Simulation summary

formula & space group & system & functional & remark & result & experiment \\
\hline
Bi2Ta & Pnma & - & GGA-PBEsol & - & electronic DOS in a window of about ±0.4 eV centered on the Fermi energy 0.709 states/eV per atom & - \\
C6Nb5Ta & Amm2 & - & optB88-vdW & - & electronic DOS in a window of about ±0.4 eV centered on the Fermi energy 0.755 states/eV per atom & - \\
N3V2W & P3 & (0001) plane strained biaxially by +1% & r²SCAN & - & electronic DOS in a window of about ±0.4 eV centered on the Fermi energy 0.619 states/eV per atom; strain energy Es 3.891 meV atom⁻¹; average in-plane stress (tensile positive) 6.468 GPa & - \\
S2Se4Sn5Te4 & P3m1 & - & rev-vdW-DF2 & - & electronic DOS in a window of about ±0.4 eV centered on the Fermi energy 0.380 states/eV per atom & - \\
BrCoLaNb2O7 & P4/mmm & (001) plane strained biaxially by -1.5% & GGA-PBEsol & - & electronic DOS in a window of about ±0.4 eV centered on the Fermi energy 0.359 states/eV per atom; spin polarization near EF -66.75 %; highest spin moment of any atom 2.393 μB; strain energy Es 4.197 meV atom⁻¹; average in-plane stress (tensile positive) -3.015 GPa & - \\
K2CoTe2 & Ibam & no spin & r²SCAN & doubtful: the average over energy may be far from the value at the Fermi level itself, and can even change the other way & electronic DOS in a window of about ±0.4 eV centered on the Fermi energy 0.803 states/eV per atom & - \\
Au3NiSn3 & R-3 & - & HSE06 & - & electronic DOS in a window of about ±0.4 eV centered on the Fermi energy 0.335 states/eV per atom & - \\
Ta2Ni5Pd5 & Pmmm & -2% uniaxial strain along [010] & GGA-PBEsol & - & electronic DOS in a window of about ±0.4 eV centered on the Fermi energy 0.772 states/eV per atom; strain energy Es 3.032 meV atom⁻¹; uniaxial stress σ (positive in tension) -3.594 GPa & - \\
C10H6Cl2AuI4N2 & P-1 & - & r2SCAN+D3(BJ) & - & electronic DOS in a window of about ±0.4 eV centered on the Fermi energy 0.112 states/eV per atom & - \\
PbTa3 & I-42m & (110) plane strained biaxially by -1.5% & GGA-PBEsol & - & electronic DOS in a window of about ±0.4 eV centered on the Fermi energy 0.604 states/eV per atom; strain energy Es 8.118 meV atom⁻¹; average in-plane stress (tensile positive) -4.522 GPa & - \\
Pt3S6Se4Ta2 & P3m1 & - & LDA & - & electronic DOS in a window of about ±0.4 eV centered on the Fermi energy 0.289 states/eV per atom & - \\
MoNb2P5Ta2 & P-6m2 & -0.75% axial strain in the [11-20] direction & r²SCAN & - & electronic DOS in a window of about ±0.4 eV centered on the Fermi energy 0.286 states/eV per atom; strain energy Es 0.689 meV atom⁻¹; uniaxial stress σ (positive in tension) -1.862 GPa & - \\
BiCuTe & C2/c & with the lattice vectors of AuBiTe & r2SCAN+SOC & - & electronic DOS in a window of about ±0.4 eV centered on the Fermi energy 0.181 states/eV per atom & - \\
Pd2Si2U & I4/mmm & - & r²SCAN & - & electronic DOS in a window of about ±0.4 eV centered on the Fermi energy 0.898 states/eV per atom; highest spin moment of any atom 2.316 μB & ordered moment = 2 μB (ThCr2Si2 type, for U) \\
C4MoSi2Zr & P3m1 & ordered P3m1 structure with 40% unlike-atom pairs & r2SCAN+D3(BJ)-ATM & doubtful: the average over energy may be far from the value at the Fermi level itself, and can even change the other way & electronic DOS in a window of about ±0.4 eV centered on the Fermi energy 0.352 states/eV per atom & - \\
Ag2As2CuFeO8 & P-4 & - & AM05 & doubtful: the cells may be in different spin or electronic states, so their differences needn't come from the stated change & electronic DOS in a window of about ±0.4 eV centered on the Fermi energy 0.347 states/eV per atom; spin polarization near EF -38.92 % & - \\